When the Si–Cu complex (Si_{Hf}–Cu_{i}) in monoclinic hafnium(IV) oxide (P21/c, No. 14) (charge +1, atom: Cu with 5 O at 1.93 to 2.21 Å, 1 Si at 2.34 Å and 1 Hf at 2.80 Å, part of the defect) is calculated with r2SCAN ΔSCF (remark: such values missed their lab check, which had only other elements), the core-level Cu 2p binding-energy shift (relative to Cu on Hf's site at charge -3) is 2.52 eV, the initial-state part of the Cu 2p shift (relative to Cu on Hf's site at charge -3) is 2.86 eV and the final-state (screening) part of the Cu 2p shift (relative to Cu on Hf's site at charge -3) is -0.34 eV.